First-principles data

Crystal	System	Theory	Remark	Energy of the transition state relative to the neutral passivated site alone and a hole at the valence edge of 4H-SiC [eV]
silicon dangling bond with three carbon back bonds near the interface between SiO2 and the polar surfaces of 4H-SiC	0.8 Å into the 4H-SiC from interface 1, the Si face, (0001), of 4H-SiC against SiO2, total charge +1, reaction: Si-H → bare Si + H in a nearby bond	HISS	one path at one site in one model; a route with other bond changes is lower; an end point may not be fully relaxed; the same calculation in HSE06 missed its lab check	1.92